First-principles data

| Compound | Space group | Theory | Result |
|---|---|---|---|
| orthorhombic CsLaCl₄ | Pnma | r²SCAN+rVV10 | absolute value of the nuclear quadrupole coupling constant of lanthanum 18.1 MHz; highest nuclear quadrupole resonance frequency of lanthanum 3.60 MHz |
| tetragonal ScTiAg | P4/nmm | DFT (r2SCAN) | Sc 3d PDOS at E_F (states/eV/Sc atom) 0.90; Ti 3d PDOS at E_F (states/eV/Ti atom) 0.80; Ag 4d PDOS at E_F (states/eV/Ag atom) 0.025 |
| monoclinic Ag₁₃(AsO₄)₃I₄ | P2₁/m | DFT (r2SCAN) | avg. Bader vol. (Ag) 19.9 Å^3; avg. Bader vol. (As) 7.9 Å^3; avg. Bader vol. (O) 14.0 Å^3; avg. Bader vol. (I) 34.6 Å^3 |
| orthorhombic VS | Cmcm | r²SCAN shifted to the HSE06 gap | absorption threshold for vertical transitions at α = 1 μm⁻¹ 2.84 eV; computed E_onset − E_g 0.17 eV; absorption threshold for vertical transitions at α = 10 μm⁻¹ 2.97 eV; direct absorption coefficient at 589 nm 0.00 per μm; photovoltaic efficiency limit of a 0.5 μm film from direct optical transitions 6.3 % |
| TaNb6Ru | I4/mmm | DFT (r2SCAN) | interband part of Im ε(ω) at a photon energy of 3 eV 18; interband part of Im ε(ω) at a photon energy of 5 eV 18 |
| tetragonal Zr₂TiSi₂ | P4/mbm | DFT (r2SCAN) | bulk elastic modulus 140 GPa |
| tetragonal La₃RhSe₂ | I4/mmm | r²SCAN+rVV10 | La 5d PDOS at E_F (states/eV/La atom) 0.95; La 4f PDOS at E_F (states/eV/La atom) 0.12; Rh 4d PDOS at E_F (states/eV/Rh atom) 0.26; Se 4p PDOS at E_F (states/eV/Se atom) 0.052 |
| tetragonal K₄ThMo₄O₁₆ | I4₁/a | r²SCAN shifted to the HSE06 gap | long-wavelength index of refraction 1.84; high-frequency relative permittivity 3.37; n at 589 nm 1.87; birefringence in the long-wavelength limit 0.007; birefringence at a wavelength of 589 nm 0.008; ν_d 31 |